According to rev-vdW-DF2, OH on Rh(111) at an initial Cp coverage of 1.9 nm⁻² (1.57 nm² cell) has a shortest bond from adsorbate O to surface Rh of 2.14 Å and a O-H bond length within the adsorbate of 0.98 Å.